C₁₈H₁₀S₄ [P-1, No. 2] by rVV10 (remark: doubtful: the cell isn't fully relaxed) → enthalpy of formation -0.03 eV atom⁻¹
CrAl₃ [I4/mmm, No. 139] by PET-OMat-S (machine-learned potential) → enthalpy of formation -0.15 eV atom⁻¹; vs measured: CrAl3 (phase not stated): formation enthalpy -12 kcal/mol (298 K)